First-principles data

[mBEEF] PbGe₂Br₆ (space group C2/m, No. 12), ultrathin sheet, 2-layer slab: ionization potential = 7.07 eV
[HISS] ordered CdS₀.₆Te₀.₄ (space group R3m, No. 160), (112̄0) surface, thickness t = 4.3 Å: ionization potential = 6.50 eV
[LDA] LiCaSb (lithium calcium antimonide) (space group Pnma, No. 62), (001) surface, thickness t = 16.4 Å: ionization potential = 2.79 eV
[r²SCAN] CaO₂ (calcium oxide) (space group Immm, No. 71), (001) surface, thickness t = 11.4 Å: ionization potential = 4.06 eV
[r²SCAN+D3(BJ)] CaPS₃ (space group R3̄, No. 148), ultrathin sheet, 3-layer slab: ionization potential = 7.07 eV
[HSEsol] ordered In₀.₅Al₀.₅S (space group C2, No. 5), (100) surface, thickness t = 15.0 Å: ionization potential = 5.00 eV
[PBEsol] RuTlF₆ (ruthenium thallium fluoride) (space group R3̄m, No. 166), (112̄0) surface, thickness t = 7.7 Å: ionization potential = 7.72 eV
[HISS+SOC] HfSSe (space group Cm), sheet, 1 layer: ionization potential = 6.60 eV
[r²SCAN] CaZrO3, (010) film, about 10 Å thick (on the ordered crystal's own axes), with Zn for the outermost Ca: ionization potential = 6.19 eV
[LDA] La₂GeI₂, Br_I in a sheet, 1 out of 14 (remark: doubtful: the result may have an error that comes from the set-up or the analysis): ionization potential = 5.13 eV
[PBEsol] KIrS₂ (potassium iridium sulfide), (112̄0) thin film, roughly 11 angstroms thick, using the ordered phase's crystallographic axes: ionization potential = 3.41 eV
[HSE06] Ba₂Hf₃O₈ (barium hafnium oxide) (space group C2/m, No. 12), (110) surface, thickness t = 11.4 Å: ionization potential = 5.86 eV
[sX-LDA] Ca₃SeC₃ (space group P6̄m2, No. 187), (112̄0) surface, thickness t = 10.1 Å: ionization potential = 3.51 eV
[LDA] ordered Cd₀.₄Hg₀.₆S₀.₆Se₀.₄ (space group Imm2, No. 44), (010) surface, thickness t = 8.5 Å: ionization potential = 5.64 eV
[HSE06] CuCeOTe (space group P4/nmm, No. 129), (100) surface, thickness t = 4.0 Å: ionization potential = 3.91 eV
[r²SCAN] GaIn₂PSb₂ (space group I4̄m2, No. 119), (100) surface, thickness t = 8.7 Å: ionization potential = 4.77 eV
[rev-vdW-DF2] Ge₂AlTaO₆ (space group R3, No. 146), ultrathin sheet, 1 ML: ionization potential = 6.01 eV
[r²SCAN] Ga2PBi (space group I-42d), (110) surface, 8.3 Å film: ionization potential = 4.78 eV
[PBEsol] HgZnSeTe (space group Pmn21), (100) surface, 6.4 Å film: ionization potential = 5.26 eV
[HSEsol] ordered PtS₁.₅Se₀.₅, V_S⁰ (site 1 of 3) in a sheet, 36 atoms/cell (remark: doubtful): ionization potential = 6.00 eV
[HSE06] Lu₂MoO₆ (lutetium molybdenum oxide) (space group I4̄2m, No. 121), (101) surface, thickness t = 11.6 Å: ionization potential = 7.51 eV
[LDA] Sr5CaO6 (space group C2/m), (010) surface, 16.1 Å film: ionization potential = 3.45 eV
[HSE06] Ti₂NAs (space group R3m, No. 160), (112̄0) surface, thickness t = 4.7 Å: ionization potential = 4.21 eV
[LDA+U] MnS₂O₆F₂ (space group P3̄, No. 147), ultrathin sheet, 3-layer slab: ionization potential = 7.09 eV
[HSE06] RbKPtTe₂ (rubidium potassium platinum telluride) (space group Imm2, No. 44), (100) surface, thickness t = 4.0 Å: ionization potential = 4.10 eV
[r²SCAN+D3(BJ)] Bi₂Sb₄S₄Te₅ (space group Cm, No. 8), ultrathin sheet, 2-layer slab: ionization potential = 5.09 eV
[optPBE-vdW] HgAg₂GeS₂Se₂ (space group Fmm2, No. 42), (110) surface, thickness t = 11.5 Å: ionization potential = 6.12 eV
[rev-vdW-DF2] tellurobismuthite (Bi₂Te₃), ultrathin sheet, 2-layer slab: ionization potential = 5.23 eV [measured: Bi2Te3 (R-3m): ionisation energy = 5.3 eV (photoemission threshold)]
[HSE06] Cu₂O (copper oxide) (space group P4₃2₁2, No. 96), (100) surface, thickness t = 3.7 Å (remark: doubtful: a label or description may not fit the structure that was computed): ionization potential = 6.05 eV [measured: Cu2O (Pn-3m): ionisation energy = 5.15 eV (photoemission threshold)]
[r²SCAN+D3(BJ)-ATM] SrSiO3 (space group Pna21), (010) surface, 22.5 Å film: ionization potential = 5.67 eV
[WC] CdZn4O5 (space group I-4), (100) surface, 7.3 Å film: ionization potential = 5.85 eV
[HSE06] SrAg₂Te₂ (strontium silver telluride) (space group C2/c, No. 15), (001) surface, thickness t = 10.1 Å: ionization potential = 5.20 eV